Computed values

According to PET-MAD-S 1.6 (machine-learned potential), La2Pd3IrGa4 (space group P4mm) has an E_f of -0.88 eV atom⁻¹. At the r2SCAN meta-GGA level, cubic SrIn (space group Pm-3m) (remark: doubtful) shows a cell volume per atom of 33.5 A^3/atom. At the optB88-vdW level, tetragonal ordered CdSe₀.₅Te₀.₅ (space group P-4m2) (remark: without LO-TO splitting) shows a highest phonon wavenumber at q = 0 (without LO–TO splitting) of 159 cm⁻¹. At the DFT (PBEsol) level, Ag2InGaS4 (space group I-4) shows a polycrystalline shear modulus in the Voigt-Reuss-Hill approximation of 18.82 GPa, a VRH-averaged elastic modulus E of 51.66 GPa, an elastic stiffness constant C11 of 84.00 GPa, an elastic stiffness constant C12 of 60.73 GPa and an elastic stiffness constant C13 of 59.67 GPa. At the RPBE level, Hf3Ti2N5 (space group C2/m) shows a calculated bandgap of 0.00 eV. According to DFT (PBEsol), cubic BaSrTiZrO₆ (space group F-43m) (under biaxial strain of -0.8% in the (001) plane) (remark: doubtful) has a hole effective mass (harmonic mean over directions) of 1.189 mₑ. At the HSE06@PBE level, HfS2 (space group P63mc) shows a calculated lowest direct bandgap of 2.913 eV. According to HSE03, rhombohedral zinc chloride (space group R-3m) has a calculated lowest direct bandgap of 5.626 eV.